Simulation summary

Calculations on the reaction Al(CH3CH(CH2)CH3)2(N(CH3)2)* → Al(CH3CH(CH2)CH3)2* + N(CH3)2* on Al-terminated Al3Ti(110) with r2SCAN+rVV10//rev-vdW-DF2 (remark: the same calculation in rev-vdW-DF2 missed its lab check) yield an energy barrier for the surface reaction from the adsorbed initial state of 0.88 eV and an apparent activation barrier, referenced to the gas-phase reactant of -1.08 eV.

With HSE, we obtain for interstitial tungsten diffusion in o-hafnia (space group Pca2₁, orthorhombic) (path: the lowest for long-range travel along one line, charge +2) (remark: not checked against measurements) a ΔP_min, lowest principal value of the transition-state elastic dipole tensor less the orientational average of the ground-state one (P > 0 for expansion) of -24.8 eV, a ΔP_2 (ΔP_1 ≤ ΔP_2 ≤ ΔP_3), principal values of the saddle-point elastic dipole minus the orientation-averaged ground-state dipole, positive = expansive of 6.4 eV and a largest eigenvalue of ΔP_ij = P_ij(saddle) − ⟨P_ij(ground state)⟩ averaged over orientations (positive for lattice expansion) of 9.7 eV.

With rev-vdW-DF2, we obtain for NH adsorbed on Al/Co-terminated CoAl(110) a total net Bader charge summed over the adsorbate atoms of -1.06 e, a ΔΦ (after minus before adsorption) at one adsorbate per 0.91 nm² of -0.25 eV and a highest-frequency harmonic mode of the adsorbate of 3418 cm⁻¹.

Calculations on interstitial iron in quartz (silica) (space group P3₂21, trigonal) (charge +2, spin 2, about C1 symmetry, nucleus: O with 2 Si at 1.64 to 1.68 Å and 1 Fe at 2.31 Å, 2.31 Å from the atom with the most spin) with r2SCAN on HSE06 geometries yield a net spin within the atom's Voronoi cell of 0.031 electrons.